Computed values

tetragonal zirconium trialuminide (I4/mmm), isolated [100] nanowire with a diameter of 0.47 nm, made, D0₂₃ structure, 4 atoms per repeat unit, composition Al<sub>3</sub>Zr, 300 K, current along the wire axis / PBEsol + non-self-consistent spin-orbit coupling on rescaled r2SCAN geometries (remark: not checked against measurements; functionals differ widely on its moments) / Sharvin conductance: 2.97 G₀ / conductance per unit cross-section in the ballistic limit: 1.34 ×10¹⁵ S/m² / (G<sub>bal</sub>/A)/(G<sub>bal</sub>/A)_bulk: 3.05 / CRTA conductivity divided by the bulk value at identical τ: 2.08
tetragonal Ru<sub>2</sub>Al<sub>3</sub> (I4/mmm), isolated [110] nanowire with a diameter of 0.77 nm, made, 15-atom Al<sub>9</sub>Ru<sub>6</sub> repeat unit, axial transport at 300 K / PBEsol on rescaled r2SCAN geometries (remark: not checked against measurements) / Sharvin conductance: 4.93 G₀ / conductance per unit cross-section in the ballistic limit: 0.822 ×10¹⁵ S/m² / (G<sub>bal</sub>/A)/(G<sub>bal</sub>/A)_bulk: 1.59 / CRTA conductivity divided by the bulk value at identical τ: 1.56
cubic titanium nitride (Fm-3m), isolated [111] nanowire with a diameter of 1.26 nm, made, 96-atom Ti<sub>48</sub>N<sub>48</sub> repeat unit, axial transport at 300 K / r²SCAN (remark: not checked against measurements; magnetic here, unlike the bulk, perhaps spuriously) / Sharvin conductance: 5.02 G₀ / conductance per unit cross-section in the ballistic limit: 0.313 ×10¹⁵ S/m² / (G<sub>bal</sub>/A)/(G<sub>bal</sub>/A)_bulk: 0.238 / CRTA conductivity divided by the bulk value at identical τ: 0.0794 / percentage of ballistic conductance carried by majority-spin electrons: 51 %
Pt2Si (I4/mmm), free-standing 0.45 nm diameter [001] nanowire, 6 atoms per repeat, as Pt4Si2, 300 K, current along the wire / RPBE on rescaled r2SCAN geometries (remark: not checked against measurements; partly reconstructed from the ideal cut) / ballistic conductance at E − E<sub>F</sub> = -0.2 eV: 0.999 G₀ / ballistic conductance at E − E<sub>F</sub> = -0.1 eV: 0.973 G₀ / ballistic conductance at E − E<sub>F</sub> = +0.1 eV: 2.79 G₀ / ballistic conductance at E − E<sub>F</sub> = +0.2 eV: 3.97 G₀
cubic platinum dialuminide (Fm-3m), isolated [100] nanowire with a diameter of 0.94 nm, made, 24-atom Al<sub>16</sub>Pt<sub>8</sub> repeat unit, axial transport at 300 K / r²SCAN (remark: not checked against measurements) / Sharvin conductance: 5.19 G₀ / conductance per unit cross-section in the ballistic limit: 0.577 ×10¹⁵ S/m² / (G<sub>bal</sub>/A)/(G<sub>bal</sub>/A)_bulk: 0.627 / CRTA conductivity divided by the bulk value at identical τ: 0.427
TiSi2 (Cmcm), free-standing 0.45 nm diameter [100] nanowire, 4 atoms per repeat, as TiSi3, 300 K, current along the wire / RPBE on rescaled r2SCAN geometries (remark: not checked against measurements; partly reconstructed from the ideal cut; very sensitive to the Fermi level) / Sharvin conductance: 2.04 G₀ / conductance per unit cross-section in the ballistic limit: 0.963 ×10¹⁵ S/m² / (G<sub>bal</sub>/A)/(G<sub>bal</sub>/A)_bulk: 2.70 / CRTA conductivity divided by the bulk value at identical τ: 2.09 / percentage of ballistic conductance carried by majority-spin electrons: 62 %
tetragonal ditungsten nitride (I4<sub>1</sub>/amd), isolated [100] nanowire with a diameter of 0.46 nm, made, 6-atom W<sub>4</sub>N<sub>2</sub> repeat unit, axial transport at 300 K / r²SCAN (remark: not checked against measurements; magnetic here, unlike the bulk, perhaps spuriously; another spin state competes) / ballistic conductance at E − E<sub>F</sub> = -0.2 eV: 2.49 G₀ / ballistic conductance at E − E<sub>F</sub> = -0.1 eV: 2.50 G₀ / ballistic conductance at E − E<sub>F</sub> = +0.1 eV: 1.70 G₀ / ballistic conductance at E − E<sub>F</sub> = +0.2 eV: 1.59 G₀
orthorhombic zirconium disilicide (Cmcm), isolated [100] nanowire with a diameter of 0.59 nm, made, 6-atom Zr<sub>2</sub>Si<sub>4</sub> repeat unit, axial transport at 300 K / PBEsol on rescaled r2SCAN geometries (remark: not checked against measurements) / ballistic conductance at E − E<sub>F</sub> = -0.2 eV: 5.21 G₀ / ballistic conductance at E − E<sub>F</sub> = -0.1 eV: 4.54 G₀ / ballistic conductance at E − E<sub>F</sub> = +0.1 eV: 2.48 G₀ / ballistic conductance at E − E<sub>F</sub> = +0.2 eV: 2.05 G₀
trigonal Pd<sub>2</sub>Al<sub>3</sub> (P-3m1), isolated [0001] nanowire with a diameter of 0.82 nm, made, 17-atom Al<sub>10</sub>Pd<sub>7</sub> repeat unit, axial transport at 300 K / PBEsol on rescaled r2SCAN geometries (remark: not checked against measurements) / ballistic conductance at E − E<sub>F</sub> = -0.2 eV: 5.02 G₀ / ballistic conductance at E − E<sub>F</sub> = -0.1 eV: 2.76 G₀ / ballistic conductance at E − E<sub>F</sub> = +0.1 eV: 6.23 G₀ / ballistic conductance at E − E<sub>F</sub> = +0.2 eV: 6.39 G₀
AuAl2 (Fm-3m), free-standing 1.49 nm diameter [110] nanowire, 41 atoms per repeat, as Al27Au14, 300 K, current along the wire / PBEsol + non-self-consistent spin-orbit coupling on rescaled r2SCAN geometries (remark: not checked against measurements; partly reconstructed from the ideal cut) / Sharvin conductance: 10.6 G₀ / conductance per unit cross-section in the ballistic limit: 0.472 ×10¹⁵ S/m² / (G<sub>bal</sub>/A)/(G<sub>bal</sub>/A)_bulk: 0.710 / CRTA conductivity divided by the bulk value at identical τ: 0.429